## hexagonal Co(10-10)/BeTe(110) stack
r2SCAN+rVV10 with HSE06 band edges results
remark: this method failed a lab check: a barrier's change between two metals on one substrate
electron barrier: 1.26 eV
hole barrier: 1.13 eV

## NbSi2(10-10)/BAs(110) stack
r2SCAN+rVV10 with HSE06 band edges results
remark: this method failed a lab check: a barrier's change between two metals on one substrate
electron barrier: 1.45 eV
hole barrier: 0.308 eV

## W(111) contact to 1L-HfS2
r2SCAN+rVV10 with HSE06 band edges results
remark: the sheet didn't stay whole; this method failed a lab check: a barrier's change between two contacts, against spectra
electron barrier: 0.346 eV
hole barrier: 1.71 eV

## BaNbO3(111)/CaSnF6(01-12) stack
r2SCAN+rVV10 with HSE06 band edges results
remark: this method failed a lab check: a barrier's change between two metals on one substrate
electron barrier: 0.430 eV
hole barrier: 7.54 eV

## Fm-3m Co(111) on R-3m B(10-11)
r2SCAN+rVV10 with HSE06 band edges results
remark: this method failed a lab check: a barrier's change between two metals on one substrate
electron barrier: 1.62 eV
hole barrier: 0.428 eV

## TaS2 contact to 1L-WS2
r2SCAN+rVV10 with HSE06 band edges results
remark: this method failed a lab check: a barrier's change between two contacts, against spectra
electron barrier: 1.98 eV
hole barrier: 0.0895 eV

## Im-3m Fe(110) on Pnma LaGaO3(100)
r2SCAN+rVV10 with HSE06 band edges results
remark: this method failed a lab check: a barrier's change between two metals on one substrate
electron barrier: 1.65 eV
hole barrier: 3.86 eV

## Hf(10-10)/AlGaN2(110) [wurtzite (10-10)] stack, lattice match 2
r2SCAN+rVV10 with HSE06 band edges results
remark: this method failed a lab check: a barrier's change between two metals on one substrate
electron barrier: 1.79 eV
hole barrier: 2.60 eV

## NdMg2(111)/BAs(111)B stack, lattice match 2
r2SCAN+rVV10 with HSE06 band edges results
remark: this method failed a lab check: a barrier's change between two metals on one substrate; 4f levels left out
electron barrier: 1.22 eV
hole barrier: 0.538 eV

## Gd on In2AsP(001)
r2SCAN with HSE06 band edges results
remark: this method failed a lab check: a barrier's change between two contacts on one III–V crystal; this method failed a lab check: a barrier's change between two nitrides or other such compounds on Si or Ge; 4f levels left out
electron barrier: -0.176 eV
hole barrier: 0.927 eV

## Ta2B(001)/LiOH(001) stack
r2SCAN+rVV10 with HSE06 band edges results
remark: this method failed a lab check: a barrier's change between two metals on one substrate
electron barrier: 1.09 eV
hole barrier: 5.10 eV

## ZnS(001) covered by Ba
r2SCAN with HSE06 band edges results
remark: this method failed a lab check: a barrier's change between two contacts on one III–V crystal; this method failed a lab check: a barrier's change between two nitrides or other such compounds on Si or Ge
electron barrier: 0.874 eV
hole barrier: 2.48 eV

## Mg(10-10)/rhombohedral GeTe(11-20) stack
r2SCAN+rVV10 with HSE06 band edges results
remark: this method failed a lab check: a barrier's change between two metals on one substrate
electron barrier: 0.477 eV

## Pnma PtGe(101) on R-3c Al2O3(01-12)
r2SCAN+rVV10 with HSE06 band edges results
remark: this method failed a lab check: a barrier's change between two metals on one substrate
electron barrier: 4.24 eV
hole barrier: 3.96 eV

## TaB2(10-11)/Te(10-10) stack
r2SCAN+rVV10 with HSE06 band edges results
remark: this method failed a lab check: a barrier's change between two metals on one substrate
electron barrier: 0.0231 eV
hole barrier: 0.389 eV

## InP(001) covered by ScSi
r2SCAN with HSE06 band edges results
remark: this method failed a lab check: a barrier's change between two contacts on one III–V crystal; this method failed a lab check: a barrier's change between two nitrides or other such compounds on Si or Ge
electron barrier: 0.202 eV
hole barrier: 1.13 eV

## Ti2N(110)/MgO(100) stack
r2SCAN+rVV10 with HSE06 band edges results
remark: this method failed a lab check: a barrier's change between two metals on one substrate
electron barrier: 1.57 eV
hole barrier: 5.12 eV

## Ti(10-11)/Li2S(110) stack, lattice match 3
r2SCAN+rVV10 with HSE06 band edges results
remark: this method failed a lab check: a barrier's change between two metals on one substrate
electron barrier: 0.781 eV
hole barrier: 3.54 eV

## TbAs(100)/NaBr(100) stack, lattice match 2
r2SCAN+rVV10 with HSE06 band edges results
remark: this method failed a lab check: a barrier's change between two metals on one substrate; 4f levels left out
electron barrier: 1.93 eV
hole barrier: 3.41 eV

## Pm-3m TmTl(100) on Pnma CaTiO3(010), fit 4
r2SCAN+rVV10 with HSE06 band edges results
remark: this method failed a lab check: a barrier's change between two metals on one substrate; 4f levels left out
electron barrier: 0.105 eV
hole barrier: 3.82 eV

## Sc5Si3(10-10)/tetragonal BaTiO3(110) stack
r2SCAN+rVV10 with HSE06 band edges results
remark: this method failed a lab check: a barrier's change between two metals on one substrate
electron barrier: 0.0416 eV
hole barrier: 3.24 eV

## Pm-3m BaMoO3(100) on F-43m GaSb(100)
r2SCAN+rVV10 with HSE06 band edges results
remark: this method failed a lab check: a barrier's change between two metals on one substrate
electron barrier: 0.608 eV
hole barrier: 0.00655 eV

## W(110) on AlF3(11−20) (rhombohedral trifluoride structure)
r2SCAN+rVV10 with HSE06 band edges results
electron barrier: 3.05 eV

## Ti5Si4(001)/MgF2(100) stack, lattice match 2
r2SCAN+rVV10 with HSE06 band edges results
remark: this method failed a lab check: a barrier's change between two metals on one substrate
electron barrier: 2.33 eV
hole barrier: 7.30 eV

## Si(001) covered by La
r2SCAN with HSE06 band edges results
electron barrier: 0.159 eV
hole barrier: 0.960 eV
experiment: La on Si: Schottky barrier for electrons 0.4 eV (n-type), Schottky barrier for holes 0.7 eV (p-type)

## AuZn(110)/AlN(11-20) stack
r2SCAN+rVV10 with HSE06 band edges results
remark: this method failed a lab check: a barrier's change between two metals on one substrate
electron barrier: 3.13 eV
hole barrier: 2.52 eV

## MoP2(010)/CaS(100) stack
r2SCAN+rVV10 with HSE06 band edges results
remark: this method failed a lab check: a barrier's change between two metals on one substrate
electron barrier: 1.71 eV
hole barrier: 1.68 eV

## P-6m2 TaN(10-10) on F-43m AlAs(110)
r2SCAN+rVV10 with HSE06 band edges results
remark: this method failed a lab check: a barrier's change between two metals on one substrate
electron barrier: 0.931 eV
hole barrier: 1.05 eV

## Ni(111)/MgO(100) stack
r2SCAN+rVV10 with HSE06 band edges results
remark: this method failed a lab check: a barrier's change between two metals on one substrate
electron barrier: 3.28 eV
hole barrier: 3.42 eV

## Ni(001) in contact with LaAlO3(10−10) (rhombohedral perovskite structure)
r2SCAN+rVV10 with HSE06 band edges results
electron barrier: 2.08 eV

## CuZn(110) on Al2O3(01−12) (corundum structure)
r2SCAN+rVV10 with HSE06 band edges results
electron barrier: 4.02 eV

## ZrSiTe contact to 1L-WS2
r2SCAN+rVV10 with HSE06 band edges results
remark: this method failed a lab check: a barrier's change between two contacts, against spectra
electron barrier: 1.11 eV
hole barrier: 0.958 eV